First-principles data

1. Ge, hydrogen–tin complex (H_i–Sn_Ge), net spin moment: 0 μB for charge +1, 1 μB for charge 0, metastable defect configuration for charge +1: HISS (remark: one charge is never the lowest (negative U); the pair isn't bound at some charges; one charge would lose its carrier to a band; such values missed their lab check) emission width at 0 K (electron capture at charge +1) 0.10 eV